Computed values

the aqueous cleavage of the Si-H bond of Si(SiH3)3-H (a cluster model of silicon) by water (helped by F⁻) (3 further explicit waters, etchant at 1 mol/L, associative path) was studied in ωB97M-V/SMD//B3LYP-D4 (remark: this method missed its lab check), where its electronic energy of the intermediate relative to the separated reactants (adduct) equals 39.8 kJ/mol.

Within HISS, the oxygen self-interstitial adjacent to the oxygen self-interstitial in indium gallium zinc oxide (P2/m, #10) (ordered cations, spin moment of 0 μB in the +2 charge state and 1 μB in the +1 charge state, with the +2 state in a metastable geometry) (remark: one charge is never the lowest (negative U); the pair isn't bound at some charges; this method missed its lab check) is found to have a transition level above valence band (+2/+1) of 0.68 eV and a transition level below conduction band (+2/+1) of 3.36 eV.

the Sb-O bond cleavage of Sb(OH)2-OSb(OH)2 by aqueous H3PO4, with Sb(OH)2-OSb(OH)2 modelling the native oxide of an III-V compound containing Sb (3 additional explicit H₂O, etchant at 1 mol L⁻¹, associative reaction path) was studied in r2SCAN-D4/SMD//B3LYP-D4 (remark: this method missed its lab check), where its Gibbs energy of the reactant complex relative to the separated reactants (25 °C) equals -8.9 kJ/mol.

The etch step *AlF2 + *N + HF(g) + HF(g) → *AlF2-F + *N-H + HF(g), where F is shared with Al (HF splitting its H-F bond over AlF2 and N, with a second HF as the proton's relay) on AlN(0001) at 0.75 monolayer F coverage (per outermost Al atom) (periodic slab with a lateral area of 1.00 nm²) was studied in r2SCAN+rVV10 (remark: not checked against measurements; other bonds change too; the polar slab has an unscreened field), where its reaction energy (from the separated reactants to the separated products) equals -1.56 eV.

The reaction Zn* + 2 Cl* + PEt3(g) → Zn vacancy + ZnCl2(PEt3)(g) at a top Zn atom (originally bonded to 4 Cl) on δ-ZnCl2(100) surface (lateral cell area of 1.82 nm²) was studied in r2SCAN+rVV10 (remark: not checked against measurements), where its overall reaction energy per atom removed equals 1.28 eV.

An O atom (bonded to 4 In; 3.12 Å from the defect) at an O vacancy holding two H (charge 0; as two H on metals; the missing O was bonded to 4 In; nearest metals In at 2.1 Å, In at 2.2 Å, In at 2.4 Å, In at 2.9 Å and In at 3.9 Å) in In2O3 in the amorphous phase was studied in HSE06 on r2SCAN geometries (remark: such values missed their lab check; a learned potential made the glass), where its quadrupole coupling C_Q of ¹⁷O equals 3.88 MHz.

the gas-phase oxidative addition IrCl3 + CH3CH2I → Ir(C2H5)Cl3I was studied in PW6B95-D3(BJ)//ωB97X-D3(BJ) (remark: the same calculation in ωB97M-V missed its lab check on activation energies; part of the path wasn't followed, so the barrier may be higher; strong spin-orbit coupling is left out; backside and radical paths weren't searched), where its activation enthalpy at 298 K (from separated reactants, singlet path) equals -26.6 kJ/mol.

Within LAK on r2SCAN geometries, a Ga atom (bonded to 5 O at 1.87 to 2.02 Å) in amorphous In-Ga oxide (In:Ga = 1:1) (defect-free, quenched sample 5) (remark: such values missed their lab check; a learned potential made the glass) is found to have a quadrupole coupling C_Q of ⁷¹Ga of -14.7 MHz.

perovskite-phase SrHfO3 with Na occupying 1 of the Sr sites and F occupying 1 of the O sites in 8 formula units (min-energy config. found, stress = 0, SG Pm) was studied in PBEsol (remark: not checked against measurements), where its lowest zone-center optical phonon (40-atom cell, no LO-TO splitting) equals 67 cm-1 and its highest zone-center optical phonon (40-atom cell, no LO-TO splitting) equals 818 cm-1.

One impact of a neutral 5 eV H atom on GaN(0001), with three Cl for every four top Ga atoms (incident along the normal, aimed at a point 0.1 Å from the highest Ga atom, on a line that passes 1.78 Å from Cl 1.8 Å above the top and 1.85 Å from Cl 1.8 Å above the top, slab at 0 K, depths below the host's highest atom, negative above it) was studied in r2SCAN molecular dynamics (remark: one trajectory, not a mean), where its distance from the projectile to its nearest atom (at 0.3 fs) equals 2.96 Å, its distance from the projectile to its nearest atom (at 2.3 fs) equals 2.48 Å, its distance from the projectile to its nearest atom (at 4.4 fs) equals 2.10 Å, its distance from the projectile to its nearest atom (at 6.5 fs) equals 1.85 Å, its distance from the projectile to its nearest atom (at 8.7 fs) equals 1.65 Å and its distance from the projectile to its nearest atom (at 11.4 fs) equals 1.05 Å.

thermally driven ALD of iridium on iridium (100) with Ir(C5H7O2)3, O2 and H2 dosed in that order (doses: 10 Pa for 2 s then 100 Pa for 10 s then 100 Pa for 10 s, with 5 s purges, acac: acetylacetonate) was studied in a mean-field microkinetic model on rev-vdW-DF2 (worse than guessing on published processes) (remark: this model missed its lab check; the model has no sink for the precursor's carbon, so any that stays limits growth; saturation is unsure, as dense layers rebuild the surface; the precursor may go on decomposing, so the real window may end far lower; the film may be impure), where its lowest temperature of the ALD window (scanned from 50 to 400 °C) equals 50 °C.

Sc on Mg's site next to a vacancy of O in MgO (Fm-3m) (charge 0, spin 1/2, about C2v symmetry, nucleus: Mg with 5 O at 2.07 to 2.13 Å, 2.94 Å from the atom with the most spin, mean of 2 alike) was studied in r2SCAN on HSE06 geometries, where its quadrupole coupling eQVzz/h of ²⁵Mg equals -0.82 MHz and its net spin on the atom (in its Voronoi cell) equals 0.008 electrons.

orthorhombic MgZnO2 (Pmc2₁) doped with Ga at 3.12% of the Zn sites, i.e. 6.6×10²⁰ Ga per cm³ (ordered alloy, periodically repeated neutral dopants, lattice constants fixed at the undoped r2SCAN values, no SOC) was studied in r²SCAN (remark: not checked against measurements), where its band velocity relative to the undoped band's (corrected for the array's band folding, at the Fermi surface) equals 1, its spectral weight kept by the unfolded band (at the Fermi surface) equals 98 %, its share of the band on Ga (at the Fermi surface) equals 2.3 % and its share of the band on the replaced atom before doping (at the Fermi surface) equals 1.0 %.

The etch step Cl2(g) → 2 Cl (each on 3 Ti) (Cl2 breaking its Cl-Cl bond) on bare Ti-terminated TiN(111) (lateral cell area of 0.93 nm²) was studied in rev-vdW-DF2//r2SCAN+rVV10 (remark: not checked against measurements; its electronic state is in doubt; r2SCAN+rVV10's magnetism here may be an artefact), where its reaction energy (from the separated reactants to the product) equals -7.68 eV.

CO* → C* + O* at the Si-terminated NiSi2(111) surface covered beforehand by 15.6 Si per square nanometre (simulation cell of 1.15 nm² in the surface plane) was studied in rev-vdW-DF2 (remark: this method missed its lab check on clean surfaces' barriers; the surface itself rearranges; an adsorbed state may be short-lived; the barrier may be too high, as the path starts above the reactants' lowest state), where its reverse activation barrier from the separately adsorbed products equals 1.19 eV.

Within RPBE//rev-vdW-DF2, the cleavage of CH3CHCHNCH3* into CH3CCHNCH3* and H* on the Al/Cu-terminated (101) surface of θ-phase CuAl2 (remark: not checked against measurements; the surface itself rearranges) is found to have a reaction energy (each species adsorbed separately) of 0.21 eV.